Computed values

MoO2Br2* → MoO2Br* + Br* on Cl-precovered, Si-terminated tetragonal MoSi2(112) (8.1 Cl/nm²), cell cross-section 1.24 nm^2; r²SCAN+rVV10//rev-vdW-DF2 (remark: the same calculation in rev-vdW-DF2 missed its lab check on clean surfaces' barriers; the surface itself rearranges; an adsorbed state may be short-lived; the layer has a lower arrangement that the search missed; the barrier may be far too high, as the path may not begin at the reactant's lowest pose; the saddle has no imaginary mode on a rigid slab; the layer rearranges into a higher form than its reference, and a lower one may exist; may include a further rebuilding of the surface); activation barrier from the adsorbed reactant: 1.86 eV